Computed values

HSE gives Ca2MnI6 in No. 162 (external pressure of 1 GPa) a largest local magnetic moment (spin contribution) of 4.629 μB.
EAM (force field) gives Pt2NiAgCo8 in No. 10 (uniaxial [010] strain of -2%) a strain energy per atom of 0.992 meV/atom and a uniaxial stress σ (positive in tension) of -1.237 GPa.
r²SCAN+D3(BJ) gives Sb8S9 in R-3m (-0.8% uniaxial strain along [1-100]) a c-axis lattice parameter of 96.43 Å, a calculated density of 4.910 g/cm³, a ⟨dNN⟩ of 2.714 Å, a minimum first-shell distance around S of 2.645 Å, a maximum first-shell bond length around sulfur of 2.894 Å and a strain averaged over the two transverse directions of 0.328 %.
SevenNet-0 (machine-learned potential) gives CeCoSi2 in No. 63 an atomic volume of 16.8 Å³ per atom.